DFT results

According to PBEsol, LaSbO₄ (space group I4₁/a) has a bulk modulus K of 121 GPa. According to PET-MAD-S 1.6 (machine-learned potential), SrLaPd₂ (space group P4/mmm) (remark: without LO-TO splitting) has a highest-frequency Γ mode without LO–TO splitting of 145 cm⁻¹. At the vdW-DF3-opt1 level, Ba₂CaGaO (space group P4/mmm) (remark: doubtful: the cell and its end members may not have kept one structure) shows a Ca₃GaO–Ba₃GaO mixing energy (Pm-3m endmembers as reference) of 14.44 meV per atom. According to PBEsol, Cu2AlBSe4 (space group I-4) (+3% uniaxial strain along [001], other dimensions held) has an E_strain of 6.275 meV per atom and a longitudinal stress in uniaxial tension (+) or compression (−) of 3.507 GPa.